Computed values

MnRh<sub>2</sub>Lu in Fm-3m, no. 225 (with the lattice vectors of MnRh<sub>2</sub>Ti) was studied in DFT-PBE, where its magnetic moment equals 1.07 μ_B/atom.

Within rev-vdW-DF2, α-SnSe in Pnma (+2.4% biaxial strain in the (100) plane, other dimensions held) is found to have a conduction-band effective mass of 0.19 m_0.

t-ZrO<sub>2</sub> (+2.4% strain along the [001] axis, no transverse cell relaxation) was studied in DFT-PBEsol, where its average nearest-neighbour interatomic distance equals 2.069 Å, its minimum distance from Zr to its nearest neighbors equals 2.069 Å and its maximum first-shell bond length around zirconium equals 2.069 Å.

WTi<sub>3</sub>Si<sub>4</sub> in Pmm2, no. 25 (+1% isotropic strain within the (010) plane) was studied in DFT-PBEsol, where its maximum first-shell bond length around silicon equals 3.001 Å and its strain perpendicular to the (010) plane equals -0.732 %.